Calculated properties

Within RPBE//rev-vdW-DF2, the step cyclo[CH(CH3)CH2N(CH3)2SiHO]* → SiHN(CH2CH(CH3)(O))(CH3)2* on the Ni(111) slab (remark: not checked against measurements) is found to have a reaction energy E_rxn, non-interacting separate adsorbates of 1.30 eV.

Within harmonic transition-state theory on r2SCAN+rVV10//rev-vdW-DF2, the surface reaction N(CH3)2(a) → CH3NCH2(a) + H(a) on the Si termination of NbSi2(10-12) in the presence of 13.7 preadsorbed Si atoms per nm² (1.53 nm² cell) (remark: the same calculation in rev-vdW-DF2 missed its lab check on clean surfaces' barriers; the surface itself rearranges; the layer rearranges into a higher form than its reference, and a lower one may exist; the layer has a lower arrangement that the search missed) is found to have a log10(k1/s⁻¹), forward step, T = 200 °C of 0.4, a log10(k1/s⁻¹), forward step, T = 300 °C of 2.6 and a log10(k1/s⁻¹), forward step, T = 400 °C of 4.1.